First-principles data

ScHf5 in P-62m, at 4 GPa by DFT-PBE => lattice constant a 5.496 Å, unit cell dimension c 4.986 Å, density 11.94 g/cc, average nearest-neighbor distance ⟨d_NN⟩ 3.090 Å, shortest Hf–neighbor distance in the first coordination shell 3.086 Å, longest Hf bond length in the first coordination shell 3.222 Å
MnGa2SiO6 in P-6m2 by DFT (LDA) => density of states within about 0.2 eV of the Fermi energy 0.182 states/eV per atom, spin polarization ratio near the Fermi energy -7.06 %, largest on-site spin moment 3.123 μB
K₂Mg₂PSb in P3m1, #156 by PET-MAD-S 1.6 (machine-learned potential) => min. optical phonon freq. at Γ (imag. as negative) 34.85 1/cm
WAl12 in Im-3 by PET-OMat-S (machine-learned potential) => formation energy -0.09 eV/atom
As₃CMo₂Nb₂ in P3m1, #156 by rev-vdW-DF2 => mean atomic volume 15.2 A^3/atom
CSiZr₂ in R3̄m, #166 by DFT-PBE => mean atomic volume 16.2 A^3/atom
AlLi₂O₄V in P2/m, #10 by SevenNet-0 (machine-learned potential) => G_VRH 33.95 GPa, Young's modulus (Voigt–Reuss–Hill average) 91.41 GPa
tin disulfide (SnS₂), 2D slab, biaxial in-plane strain ε = +4.5% by rSCAN => E_vac − E_VBM 7.33 eV